[PBEsol on HSE06 geometries] h-BN (space group P6_3/mmc, No. 194), N_{B}-V_{B} pair, at the measured lattice, charge +1, spin 1, about C2v symmetry, nucleus: B with 3 N at 1.42 to 1.44 Å, 2.5 Å from the atom with the most spin, mean of 2 alike: isotropic ¹¹B hyperfine coupling a = -1.19 MHz, axial ¹¹B hyperfine coupling b (A∥ = a + 2b) = -0.61 MHz, quadrupole coupling eQVzz/h of ¹¹B = 3.28 MHz, net spin on the atom (in its Voronoi cell) = 0.025 electrons